First-principles data

Within TASK, S on O's site near the interface of amorphous HfO2 on monolayer MoS2 (1.2 Å into the amorphous HfO2 from interface 1, at a site bonded to 3 Hf) (remark: one site in one model; a metastable level in HSE06; includes a wider rearrangement of the stack; the same calculation in HSE06 missed its lab check) is found to have a CTL (+2/+1) referenced to the VBM of single-layer MoS2 of 0.82 eV.
V_O + H near the interface of amorphous SiO2 on single-layer MoS2 (1.8 Å into the a-SiO2 from interface 1) was studied in r2SCAN+rVV10 (remark: one site in one model; includes a wider rearrangement of the stack; the same calculation in HSE06 missed its lab check), where its CTL (+1/0) referenced to the VBM of single-layer MoS2 equals 1.34 eV.